DFT results

Formula	Symmetry	Case	Functional	Remark	Result
hexagonal Pd$_2$Sn	P$\bar{6}$2m	neutral point defect V$_{\mathrm{Sn}}$ (9-fold site), 27-atom cell, Sn-rich	MACE-MPA-0 (machine-learned potential)	-	E$_{form}$ 2.1 eV
BaMgCu	P4/nmm	(100) surface, 10.8 Å film	PET-MAD-S 1.6 (machine-learned potential)	-	surface energy σ 0.7 J/m²
A15 V$_3$Sn	-	-	r2SCAN-L	-	density of electronic states g(E) within roughly 0.4 eV on either side of the Fermi level 1.344 states/eV per atom
tetragonal MgZr$_2$Au$_3$	P4/mmm	-	SevenNet-0 (machine-learned potential)	-	cell volume per atom 19 A^3/atom
MoSi2-type Au2Al	I4/mmm	(100) surface, 10.0 Å film	r²SCAN	-	density of electronic states g(E) within roughly 0.2 eV on either side of the Fermi level 0.314 states/eV per atom
cubic ZrMnRh$_2$	Fm$\bar{3}$m	(110) surface, 6.6 Å film	HSE	-	density of electronic states g(E) within roughly 0.2 eV on either side of the Fermi level 0.453 states/eV per atom; spin polarization near the Fermi level -38.96 %; largest local spin magnetic moment μ$_{spin}$ 4.458 μ_B
rhombohedral IrCo$_4$Ni$_2$	R3m	(11$\bar{2}$0) surface, 3.8 Å film	r²SCAN	-	avg. NN distance r$_{NN}$ 2.316 angstrom; extent of the slab's atomic coordinates along the surface normal 2.494 angstrom; shortest interatomic distance 2.187 angstrom
tetragonal TiNbMnRu	P4mm	(110) surface, 19.3 Å film	HSE	doubtful: it includes the strain energy of another functional's geometry	surface energy σ 3.1 J/m²
monoclinic Sr$_2$ScZrO$_6$	P2$_1$/c	(010) surface, 5.8 Å film	MACE-MPA-0 (machine-learned potential)	-	surface energy σ 0.7 J/m²
orthorhombic Sr$_5$Ag$_2$Zn	Fmmm	point defect K$_{\mathrm{Sr}}$ (9-fold site), 1 in 20	TM	doubtful: it includes the strain energy of another functional's geometry	ΔE$_{sub}$ 0.7 eV
BaZrP2	R-3m	neutral Li interstitial, 28-atom cell, from the pure elements	DFT-LDA	doubtful: it includes the strain energy of another functional's geometry	E$_{form}$ -0.6 eV
hexagonal TiRuP	P$\bar{6}$2m	-	MACE-MPA-0 (machine-learned potential)	-	ΔH$_f$ -1.0 eV atom⁻¹
tetragonal Au$_3$InSb$_2$	I4/mmm	(100) surface, 7.9 Å film	SOGGA	-	vacuum work function 4.6 eV
trigonal chromic iodide	P$\bar{3}$1m	neutral point defect H$_{\mathrm{i}}$, 24-atom cell	optB88-vdW	-	total magnetization of the cell 19 μ_B; largest local spin magnetic moment μ$_{spin}$ 3.201 μ_B
orthorhombic La$_2$Pd$_2$Pt$_2$AgGa$_3$	I2$_1$2$_1$2$_1$	-	HSE	doubtful: it includes the strain energy of another functional's geometry	ΔH$_f$ -0.9 eV atom⁻¹
KRbLiHgF6	F-43m	-	rev-vdW-DF2	doubtful: it includes the strain energy of another functional's geometry	ΔH$_f$ -2.3 eV atom⁻¹